Computed values

ordered Mg₀.₄Zn₀.₆O (R3̄m) | r2SCAN+D3(BJ) | calculated largest gap near EF: 2.820 eV | calculated energy gap between occupied and unoccupied states: 2.820 eV [observed: Mg0.4Zn0.6O (alloy, wurtzite, P63mc): optical gap = 4.35 eV (film, 298 K, approximate, excitonic absorption edge, barrier layers, optical transmittance)]